Calculated properties

With SevenNet-l3i5 (machine-learned potential), we obtain for Mn substituting for Al in Ga2AlN3 in Cc (1 in 6) an energy of substitution of 3.50 eV.
With MACE-MPA-0 (machine-learned potential), we obtain for Bi substituting for Se in CuGa2AsSe2 in I-4m2 (1 in 10) an energy of substitution of 1.67 eV.
Calculations on Si substituting for Sn in CaSnO3 in R-3 (1 in 8) with r²SCAN+rVV10 yield an energy of substitution of -2.13 eV.
Calculations on an iron-on-ruthenium substitution (FeRu) in La4MgRu in #216 (1 of 4 replaced) with PET-OMat-S (machine-learned potential) yield an energy of substitution of 1.18 eV.
Calculations on Ge substituting for P in AgZnPS4 in I-4 (1 in 5) with BLYP (remark: doubtful: it includes the strain energy of another functional's geometry) yield an energy of substitution of 0.53 eV.
With r²SCAN, we obtain for a nickel-on-platinum substitution (NiPt) in Pt2SnSr5 in #69 (1 of 8 replaced) an energy of substitution of 2.26 eV.
Calculations on an yttrium-on-calcium substitution (YCa) in Ca2IrSn8 in #123 (1 of 8 replaced) with GGA-PBEsol yield an energy of substitution of -0.16 eV.
Calculations on a selenium-on-sulfur substitution (SeS) (site 3 of 4) in LiMoS2 in #2 (1 of 24 replaced) with r²SCAN yield an energy of substitution of 0.56 eV.
With r²SCAN+D3(BJ), we obtain for Ge substituting for Sn (site 2 of 2) in Sn2PtS3Se3 in P3m1 (1 in 8) an energy of substitution of 0.92 eV.
With WC, we obtain for an aluminum-on-silicon substitution (AlSi) (site 5 of 5) in C8Si5W3 in #8 (1 of 10 replaced) (remark: doubtful: it includes the strain energy of another functional's geometry) an energy of substitution of 0.30 eV.
Calculations on Si substituting for Sn in SnS2 in I41/amd (1 in 8) with AM05 (remark: doubtful: it includes the strain energy of another functional's geometry) yield an energy of substitution of -0.49 eV.
With HSE, we obtain for a beryllium-on-silicon substitution (BeSi) in Bi4O12Si3 in #220 (1 of 6 replaced) (remark: doubtful: it includes the strain energy of another functional's geometry) an energy of substitution of 6.93 eV.
Calculations on a mercury-on-cadmium substitution (HgCd) in Cd2MnO6Sb in #12 (1 of 8 replaced) with GGA-PBEsol (remark: not the ground state) yield an energy of substitution of 1.75 eV.
Calculations on Ga substituting for Ge (site 1 of 3) in Pt2Ni12Ge7 in P-6 (1 in 14) with DFT-LDA (remark: doubtful: it includes the strain energy of another functional's geometry) yield an energy of substitution of 0.10 eV.
Calculations on a phosphorus-on-tellurium substitution (PTe) (site 1 of 2) in ordered HfSe1.5Te0.5 in #156 (1 of 8 replaced) with r²SCAN (remark: doubtful: it includes the strain energy of another functional's geometry) yield an energy of substitution of 0.89 eV.
Calculations on a gallium-on-tin substitution (GaSn) (site 1 of 2) in InSn3Te4 in #123 (1 of 12 replaced) with HSE (remark: doubtful) yield an energy of substitution of 0.09 eV.
Calculations on a tantalum-on-niobium substitution (TaNb) (site 3 of 7) in Nb13Ti3 in #38 (1 of 26 replaced) with r²SCAN yield an energy of substitution of 0.03 eV.
Calculations on a lithium-on-magnesium substitution (LiMg) (next to 12 Mg) in BiCuMg14 in #187 (1 of 28 replaced) with HSE yield an energy of substitution of -0.20 eV.
With PET-OMAD-S (machine-learned potential), we obtain for a silver-on-lead substitution (AgPb) in HgPbSSe in #156 (1 of 9 replaced) an energy of substitution of 1.31 eV.
With PET-OMat-S (machine-learned potential), we obtain for a germanium-on-silicon substitution (GeSi) in CaPtRuSi2 in #119 (1 of 10 replaced) an energy of substitution of 0.51 eV.
With HSE, we obtain for a boron-on-silicon substitution (BSi) in reidite (O4SiZr) in #88 (1 of 10 replaced) (remark: doubtful: it includes the strain energy of another functional's geometry) an energy of substitution of 5.00 eV.
Calculations on a hafnium-on-potassium substitution (HfK) in KNbO3 in #6 (1 of 6 replaced) with r²SCAN+D3(BJ)-ATM yield an energy of substitution of 0.38 eV.
Calculations on an antimony-on-tungsten substitution (SbW) in MoReS8W2 in #44 (1 of 4 replaced) with SG4 (remark: doubtful: it includes the strain energy of another functional's geometry) yield an energy of substitution of 5.23 eV.
With PET-OMat-S (machine-learned potential), we obtain for a calcium-on-tantalum substitution (CaTa) in 2Ha-Se2Ta (1 of 8 replaced) (remark: doubtful: it includes the strain energy of another functional's geometry) an energy of substitution of 0.72 eV.
Calculations on an indium-on-aluminum substitution (InAl) in Al2Ni3Sr in #191 (1 of 12 replaced) with HSE yield an energy of substitution of 0.83 eV.
Calculations on a lutetium-on-hafnium substitution (LuHf) (site 2 of 3) in Hf3S5Se3Zr in #156 (1 of 9 replaced) with MS1 (remark: doubtful: it includes the strain energy of another functional's geometry) yield an energy of substitution of 0.52 eV.
Calculations on Pd substituting for W (site 2 of 2) in TiW2NbO8 in Pmm2 (1 in 4) with HSE yield an energy of substitution of -1.28 eV.
With GGA-PBEsol, we obtain for an indium-on-tin substitution (InSn) in Pt2SnU in #194 (1 of 8 replaced) an energy of substitution of 0.27 eV.
With GGA-PBEsol, we obtain for Te substituting for As in Ba2Ca2As2O in I4/mmm (1 in 10) an energy of substitution of -0.41 eV.
Calculations on a gold-on-iron substitution (AuFe) (next to 8 Fe) in D03-ordered AlFe3 (1 of 24 replaced) with r²SCAN yield an energy of substitution of 1.03 eV.
Calculations on a sulfur-on-oxygen substitution (SO) in tetragonal CuO4Rh2 (1 of 16 replaced) with BEEF-vdW (remark: doubtful: it includes the strain energy of another functional's geometry) yield an energy of substitution of 1.02 eV.
Calculations on C substituting for O (6-fold site) in Ba3SrNb2O9 in P-3m1 (1 in 18) with r²SCAN yield an energy of substitution of 8.19 eV.